DFT results

Q: What does r²SCAN+rVV10//rev-vdW-DF2 give for NH2 adsorbed on Ir(211) precovered with 1.8 CH2CHCH2 per nm² (1.09 nm² cell) (remark: the same calculation in rev-vdW-DF2 missed its lab check on clean surfaces)?
A: The formation energy (reference species: NH3(g), H2(g)) is -1.16 eV and the change in adsorption energy relative to the clean surface (positive = weaker binding) is 0.26 eV.